Crystal & Space group & Theory & Remark & Result \\
\hline
zinc silicon diphosphide & R3m & DFT (PBEsol) & - & atomic volume 19 Å³ per atom \\
O1 Te1 Zr1 & I-4m2 & DFT (PBE) & doubtful & electronic density of states near the Fermi level (within about 0.2 eV) 0.169 states/eV per atom \\